First-principles data

La3AsN (space group C2/m)
functional: r2SCAN+rVV10
field gradient Vzz (As): 4.78 ×10²¹ V/m²
field gradient's asymmetry (As): 0.33
quadrupole coupling size (As): 35.9 MHz
highest NQR line (As): 18.3 MHz
field gradient Vzz (N): 1.44 ×10²¹ V/m²
field gradient's asymmetry (N): 0.76

TaNiIrZn intermetallic (space group I-4m2)
functional: DFT-r2SCAN
field gradient Vzz (Ta): -4.10 ×10²¹ V/m²
quadrupole coupling size (Ta): 314 MHz
highest NQR line (Ta): 67.4 MHz

CaScPt2Zn intermetallic (space group I-4m2)
functional: DFT-r2SCAN
field gradient Vzz (Pt): -25.5 ×10²¹ V/m²
field gradient's asymmetry (Pt): 0.90

MgPd6Pt (space group P4/mmm)
functional: DFT-r2SCAN
field gradient Vzz (Pt): 2.82 ×10²¹ V/m²
field gradient's asymmetry (Pt): 0.00

Pd2PtBi intermetallic (space group Pmma)
functional: DFT-r2SCAN
field gradient Vzz (Pt): 6.45 ×10²¹ V/m²
field gradient's asymmetry (Pt): 0.44

V6Rh5Pt intermetallic (space group Immm)
functional: DFT-r2SCAN
field gradient Vzz (Pt): 6.63 ×10²¹ V/m²
field gradient's asymmetry (Pt): 0.17

Ir2HfGa intermetallic (space group P4/mmm)
functional: DFT-r2SCAN
field gradient Vzz (Ir): 17.3 ×10²¹ V/m²
field gradient's asymmetry (Ir): 0.84
quadrupole coupling size (Ir): 342 MHz
highest NQR line (Ir): 190 MHz
field gradient Vzz (Hf): -14.6 ×10²¹ V/m²

LaNiIrAs2 (lanthanum nickel iridium arsenide) (space group P4/nmm)
functional: DFT-r2SCAN
field gradient Vzz (Ir): -7.71 ×10²¹ V/m²
field gradient's asymmetry (Ir): 0.00
quadrupole coupling size (Ir): 152 MHz
highest NQR line (Ir): 76.1 MHz

V3PtBe8 intermetallic (space group P3m1)
functional: DFT-r2SCAN
field gradient Vzz (Pt): 0.09 ×10²¹ V/m²
field gradient's asymmetry (Pt): 0.00

Ag2Au2Zn7 intermetallic (space group Imm2)
functional: DFT-r2SCAN
field gradient Vzz (Au): 10.2 ×10²¹ V/m²
field gradient's asymmetry (Au): 0.36
quadrupole coupling size (Au): 135 MHz
highest NQR line (Au): 68.8 MHz

LiNbO3-type LiOsO3 (space group R3c)
functional: DFT-r2SCAN
field gradient Vzz (Os): 1.59 ×10²¹ V/m²
field gradient's asymmetry (Os): 0.00

ScFeOs intermetallic (space group Imma)
functional: DFT-r2SCAN
field gradient Vzz (Os): -18.3 ×10²¹ V/m²
field gradient's asymmetry (Os): 0.32
quadrupole coupling size (Os): 380 MHz
highest NQR line (Os): 193 MHz